[r2SCAN] Sc3NiPt2Sn3 (P-62m): mean Sc Bader volume = 11.0 Å³, mean Ni Bader volume = 15.8 Å³, mean Pt Bader volume = 26.8 Å³, mean Sn Bader volume = 21.9 Å³
[r2SCAN+rVV10] Ba2SrSn2Sb4 (C2/m): mean Ba Bader volume = 30.6 Å³, mean Sr Bader volume = 21.1 Å³, mean Sn Bader volume = 29.6 Å³, mean Sb Bader volume = 43.9 Å³
[r2SCAN+rVV10] C12H17NO3 (P-1): mean C Bader volume = 9.5 Å³, mean H Bader volume = 6.5 Å³, mean O Bader volume = 16.0 Å³, mean N Bader volume = 8.6 Å³
[r2SCAN] Mg5Sn2 (Cmcm): mean Mg Bader volume = 11.0 Å³, mean Sn Bader volume = 55.6 Å³
[r2SCAN] Pd8AuBi2 (Imm2): mean Pd Bader volume = 16.5 Å³, mean Au Bader volume = 19.8 Å³, mean Bi Bader volume = 19.5 Å³
[r2SCAN+rVV10] Y3SiTe2 (Immm): mean Y Bader volume = 16.7 Å³, mean Si Bader volume = 36.5 Å³, mean Te Bader volume = 39.9 Å³
[r2SCAN+rVV10] Ba4As2O (Cmce): mean Ba Bader volume = 28.8 Å³, mean As Bader volume = 48.4 Å³, mean O Bader volume = 16.0 Å³
[r2SCAN+rVV10] Na2CrHf2Te6 (C2/m): mean Na Bader volume = 9.9 Å³, mean Cr Bader volume = 13.5 Å³, mean Hf Bader volume = 15.0 Å³, mean Te Bader volume = 43.3 Å³
[r2SCAN] SrZn2Ge2 (I4/mmm): mean Sr Bader volume = 18.9 Å³, mean Zn Bader volume = 16.7 Å³, mean Ge Bader volume = 24.4 Å³
[r2SCAN] Ba2Co3N2 (Cmce): mean Ba Bader volume = 27.8 Å³, mean Co Bader volume = 18.8 Å³, mean N Bader volume = 12.6 Å³
[r2SCAN] LaPd4Au2 (I4/mmm): mean La Bader volume = 19.9 Å³, mean Pd Bader volume = 17.6 Å³, mean Au Bader volume = 18.7 Å³
[r2SCAN] Ba3InTi2O9 (P-3m1): mean Ba Bader volume = 21.3 Å³, mean In Bader volume = 10.9 Å³, mean Ti Bader volume = 6.9 Å³, mean O Bader volume = 12.9 Å³
[r2SCAN] NiSbSe (P213): mean Ni Bader volume = 12.7 Å³, mean Sb Bader volume = 22.0 Å³, mean Se Bader volume = 22.1 Å³
[r2SCAN+rVV10] K3SmAs2S8 (C2/c): mean K Bader volume = 21.6 Å³, mean Sm Bader volume = 17.6 Å³, mean As Bader volume = 13.9 Å³, mean S Bader volume = 32.6 Å³
[r2SCAN] CaPaF6 (Fm-3m): mean Ca Bader volume = 12.0 Å³, mean Pa Bader volume = 18.4 Å³, mean F Bader volume = 18.5 Å³
[r2SCAN] Pt3Ge (Imma): mean Pt Bader volume = 16.8 Å³, mean Ge Bader volume = 11.2 Å³
[r2SCAN] Ag2Au3Sn2 (C2/m): mean Ag Bader volume = 17.9 Å³, mean Au Bader volume = 21.4 Å³, mean Sn Bader volume = 20.8 Å³
[r2SCAN+U] Ba4Cu6F19 (I23): mean Ba Bader volume = 23.4 Å³, mean Cu Bader volume = 9.2 Å³, mean F Bader volume = 13.8 Å³
[r2SCAN] CeCoSnH2 (P6_3/mmc): mean Ce Bader volume = 20.0 Å³, mean Co Bader volume = 14.5 Å³, mean Sn Bader volume = 23.7 Å³, mean H Bader volume = 6.1 Å³
[r2SCAN+rVV10] K2GeTeS2 (C2/m): mean K Bader volume = 22.6 Å³, mean Ge Bader volume = 15.3 Å³, mean Te Bader volume = 50.5 Å³, mean S Bader volume = 36.3 Å³
[r2SCAN+U+rVV10] Li2Co(CO3)2·4H2O (C2/c): mean Li Bader volume = 3.1 Å³, mean Co Bader volume = 10.0 Å³, mean H Bader volume = 1.6 Å³, mean C Bader volume = 3.2 Å³, mean O Bader volume = 15.3 Å³
[r2SCAN] LaCoAl (Pnma): mean La Bader volume = 21.9 Å³, mean Co Bader volume = 22.0 Å³, mean Al Bader volume = 14.1 Å³
[r2SCAN] SrCaGeS4 (P2_1/m): mean Sr Bader volume = 19.3 Å³, mean Ca Bader volume = 13.9 Å³, mean Ge Bader volume = 11.9 Å³, mean S Bader volume = 31.2 Å³
[r2SCAN] ordered Sr1.5Ca0.5Mg (P4/mmm): mean Sr Bader volume = 28.1 Å³, mean Ca Bader volume = 58.4 Å³, mean Mg Bader volume = 52.5 Å³
[r2SCAN+rVV10] Ra3USe7 (Imm2): mean Ra Bader volume = 31.1 Å³, mean U Bader volume = 20.4 Å³, mean Se Bader volume = 34.6 Å³
[r2SCAN] EuMnOSe (Cmc2_1): mean Eu Bader volume = 20.0 Å³, mean Mn Bader volume = 13.9 Å³, mean O Bader volume = 15.5 Å³, mean Se Bader volume = 34.2 Å³
[r2SCAN] WFeAl (I4mm): mean W Bader volume = 18.7 Å³, mean Fe Bader volume = 14.4 Å³, mean Al Bader volume = 7.2 Å³
[r2SCAN] WPd6Ag (P4/mmm): mean W Bader volume = 13.7 Å³, mean Pd Bader volume = 15.3 Å³, mean Ag Bader volume = 15.5 Å³
[r2SCAN+U] ScZrV2O6 (P1): mean Sc Bader volume = 8.5 Å³, mean Zr Bader volume = 10.3 Å³, mean V Bader volume = 8.9 Å³, mean O Bader volume = 12.8 Å³
[r2SCAN] BaSc4Zn5 (P4/mmm): mean Ba Bader volume = 27.4 Å³, mean Sc Bader volume = 12.6 Å³, mean Zn Bader volume = 25.7 Å³
[r2SCAN] YNi2Ga3 (Cmcm): mean Y Bader volume = 16.5 Å³, mean Ni Bader volume = 14.3 Å³, mean Ga Bader volume = 16.4 Å³
[r2SCAN] Y6Ir5Cu (Immm): mean Y Bader volume = 14.1 Å³, mean Ir Bader volume = 27.2 Å³, mean Cu Bader volume = 19.9 Å³